Calculated properties

Calculations on a defect pair of a Ta dopant on a Hf site and a N dopant on an O site in m-HfO₂ (charge 0, on the O site with 4 Hf at 2.14 to 2.25 Å, atom: Hf with 6 O at 2.04 to 2.27 Å and 1 N at 2.17 Å, 2.2 Å from the defect) with r²SCAN yield a ground-state q_Bader(Hf) of 2.61 e and a defect-induced change in the Bader charge on hafnium of -0.04 e.